(100) Pt4Ru5 surface [I4/mmm], film thickness 8.1 Å by PBEsol -> surface energy 2.99 J/m2
Sc5CoNi4 [P4/mmm], (110) surface, 8.8 Å film by MACE-MPA-0 (machine-learned potential) -> surface energy 1.22 J/m2
(100) PdPtFeV surface [I-4m2], film thickness 3.8 Å by SevenNet-l3i5 (machine-learned potential) -> surface energy 1.54 J/m2
(0001) HgNa2K2As2 surface [R-3m], film thickness 9.4 Å by r2SCAN+D4+SOC -> surface energy 0.16 J/m2
(100) Ag3PtMg2O6 surface [C2/m], film thickness 7.6 Å by mBEEF (remark: doubtful: it includes the strain energy of another functional's geometry) -> surface energy 0.88 J/m2
(100) SnTi5 surface [Cmmm], film thickness 8.0 Å by PBEsol -> surface energy 1.84 J/m2
Nb5W4 [I4/mmm], (100) surface, 9.7 Å film by HSE06 (remark: doubtful: it includes the strain energy of another functional's geometry) -> surface energy 3.90 J/m2
(0001) Mn3Ge surface [P63/mmc], film thickness 6.2 Å by r²SCAN (remark: doubtful: it includes the strain energy of another functional's geometry) -> surface energy 1.74 J/m2